With PBEsol, we obtain for the band of the O-H stretch of OH bonded to Zr (the highest in wavenumber of 3 such; one mode per cell) at the reacting site before the step Zr-O-H* + HfCl4 → Zr-O-HfCl3* + HCl (earlier: ZrCl4 binds at O-H and loses Cl as HCl, then H2O replaces the grafted group's Cl with OH, releasing HCl (three times)) on α-cristobalite SiO2(101) with 4.9 single silanols per nm² (1.6 nm² cell) a mean bond distance of the stretching bonds of 0.965 Å.